Calculated properties

VCuAl in P4/nmm / DFT (PBEsol) / ΔHf -0.20 eV atom⁻¹
CoNiCu3 in R3m / HSE06 hybrid DFT / total magnetic moment per atom 0.56 Bohr magnetons per atom
Sb2Se2Te in R-3m, As_Se, 1 in every 14 substituted / r2SCAN+D3(BJ) / length of lattice vector a 4.099 Å / unit-cell parameter c 29.42 Å / average bond length at the dopant site (3 nearest neighbors) 2.745 Å / ΔV_atom/V_atom -0.948 %
Ni4BC in I422 / DFT (PBEsol) / volume per atom 8.4 Å^3/atom
Mg4La5Al in P4/mmm, (110) slab, 5.5 Å thick film / BLYP / work function 1.84 eV
CdGaNO in Pca21, (100) slab, 11.6 Å thick film / r2SCAN meta-GGA / E_vac − E_CBM 4.49 eV
Nb4W2SiGe3 in Amm2 / revTPSS (remark: doubtful: it includes the strain energy of another functional's geometry) / ΔHf -0.38 eV atom⁻¹
BaYIn2 in P4/mmm, (110) slab, 13.8 Å thick film / WC / calculated bandgap 0.00 eV
Pb2CdS3 in Immm, (001) slab, 18.2 Å thick film / SevenNet-l3i5 (machine-learned potential) / γ_surf 0.31 J m-2
Ni3Fe in P4/mmm, Mn_Ni (next to 12 Ni), 1 in every 24 substituted / r2SCAN+rVV10 / density of states within about 0.4 eV of the Fermi energy 0.833 states/eV per atom / spin polarization P close to the Fermi level -65.60 % / M_tot per cell 42.54 μ_B / maximum local spin moment 3.635 μ_B
Sr3YZn4 in P4/mmm / r2SCAN meta-GGA / density of states within about 0.4 eV of the Fermi energy 0.646 states/eV per atom
Ti2TaSn in P4/mmm / r2SCAN meta-GGA / length of lattice vector a 3.423 Å / unit-cell parameter c 6.188 Å / calculated density 9.057 g cm⁻³ / nearest-neighbor distance averaged over all atoms 2.851 Å / minimum interatomic distance 2.828 Å